## Au3 In1 Sb2(001) surface (I4/mmm, no. 139), 8.6-Å-thick slab
r²SCAN+D3(BJ) results
calculated band-gap energy: 0.00 eV

## Ni6 Sn1 Te2(100) surface (I4mm, no. 107), 7.5-Å-thick slab
HSE12s results
DOS within ~0.2 eV of E_F: 0.442 states/eV per atom

## KCaBrI2 (P21/m)
r2SCAN results
mean atomic volume: 41.9 Å³ per atom

## C4 Mo1 Ti2 V1 (R3m, no. 160)
r2SCAN results
calculated band-gap energy: 0.00 eV

## Cu9 Zn2 Zr1 (C2/m, no. 12), V_Cu^{0} (site 2 of 3), supercell size: 36 atoms, reference: pure elements
PBEsol results
formation energy E_f: 1.08 eV

## Co2 Ni2 Pd1 (R-3m, no. 166)
PBEsol results
bulk modulus B_0: 225 GPa

## Al3 Cu3 Pt4(11-20) surface (P3m1, no. 156), 8.3-Å-thick slab
WC results
remark: doubtful: it includes the strain energy of another functional's geometry
surface energy: 1.66 J/m²

## Br1 Rh1 Te1, freestanding sheet
mTASK results
IP: 5.40 eV

## Sb3 Sc1 Se4 Te2 (Cm, no. 8)
rev-vdW-DF2 results
hole conductivity effective mass (directional harmonic mean): 0.652 m0

## C2 Hf1 N1 Ti2(110) surface (I4mm, no. 107), 6.6-Å-thick slab
HSE03+SOC results
work function φ: 3.45 eV

## C3 Hf4 N3 Y2 (P2/m, no. 10)
r2SCAN results
ΔE_f: -1.55 eV/atom

## At1 Br3 Tl4 (Cmmm, no. 65)
r2SCAN results
cell length a: 9.603 Å
b lattice parameter: 13.63 Å
length of lattice vector c: 4.830 Å

## As2 Ba1 Ge1 O8 (C2/m, no. 12), Ge_i^{0}, supercell size: 36 atoms, reference: pure elements
r²SCAN-L results
remark: doubtful: it includes the strain energy of another functional's geometry
formation energy E_f: 1.18 eV

## In4Se3S (Pmm2), neutral S-on-Se antisite (site 3 of 3), 32-atom cell, from the pure elements
r²SCAN+D3(BJ) results
formation energy E_f: -0.19 eV

## Ni3 Si4 Ti2(110) surface (Cmce, no. 64), 7.0-Å-thick slab
PBEsol results
surface energy: 2.09 J/m²

## Ga2 S2 Se2 Zn1 (P1, no. 1)
PBEsol results
m_e*: 0.17 m0

## AuCu2 (I4/mmm), (110) surface, 10.8 Å film
HISS+SOC results
calculated band-gap energy: 0.00 eV

## K1 Na2 P1(110) surface (Fm-3m, no. 225), 12.7-Å-thick slab
SCAN+rVV10 results
EA: 2.44 eV

## Ag1 Se2 Y1 (P-421m, no. 113)
PBEsol results
mean atomic volume: 23.4 Å³ per atom

## Br2 Cs2 I2 Pt1 (Pmm2, no. 25)
PET-OMat-S (machine-learned potential) results
ΔE_f: -1.21 eV/atom

## Al2 N1 P1(010) surface (Cm, no. 8), 5.2-Å-thick slab
HSE06@PBE results
calculated direct band gap: 2.919 eV

## C2 Li1 Na3 O6 (P-6m2, no. 187)
r2SCAN results
ΔE_f: -1.83 eV/atom

## Sc4In3AlN8 (R3m), Hf substituting for Sc (site 1 of 4), 25% Hf
HSE06 results
calculated ε(lowest unoccupied) − ε(highest occupied): 0.000 eV

## Mo1 Nb2 Se2 Te4 (P3m1, no. 156), Bi_Te (site 3 of 4), 1-in-16 replacement
LDA results
remark: doubtful: it includes the strain energy of another functional's geometry
energy of substitution: 0.73 eV

## cesium lead iodide (CsPbI3) (Cmcm, no. 63), (100) face, 9.4-Å-thick slab
r2SCAN results
surface energy: 0.15 J/m²

## Ag1 Au2 Ca4 Pd1 (R-3m, no. 166), V_Ag^{0}, supercell size: 32 atoms, reference: pure elements
PBEsol results
formation energy E_f: 0.44 eV

## As4 Mo1 V1 (Cm, no. 8)
PBEsol results
min. optical phonon freq. at Γ (imag. as negative): 131.7 1/cm

## Br6 K2 V1(111) surface (Fm-3m, no. 225), 5.9-Å-thick slab
r2SCAN results
largest atomic spin magnetic moment: 1.171 μ_B

## Ba6IrPt2 (R-3), Ag substituting for Ir, 1 in 4
PBEsol results
energy of substitution: -0.36 eV

## Ir1 O4 Sc1 (P21/c, no. 14), Pd_Ir, 1-in-8 replacement
r2SCAN results
DOS within ~0.4 eV of E_F: 0.548 states/eV per atom

## Mg3 Pd1 Pt1(110) surface (Cmcm, no. 63), 8.8-Å-thick slab
PBEsol results
DOS within ~0.2 eV of E_F: 0.336 states/eV per atom

## Ag5 Pd1 Sn2 (P3m1, no. 156), Sn_i^{0}, 32-atom supercell
HSE06 results
remark: doubtful: the cell, or its vacuum, may be too small for this result
DOS within ~0.4 eV of E_F: 0.276 states/eV per atom